Computed values

Crystal	Space group	Theory	Remark	Formation energy [eV per atom]
Ge2TiSiN4	I-4	r²SCAN	doubtful	-0.28